| Formula | Symmetry | System | Functional | Remark | Total spin magnetic moment of the cell [μ_B] | Largest single-site spin moment (m_max) [μ_B] |
|---|---|---|---|---|---|---|
| Ba6ZrS8 | Fm-3m | V_S^0 (5-fold site), cell size N_atoms = 30 | MS1 | doubtful | 0.444 | 0.127 |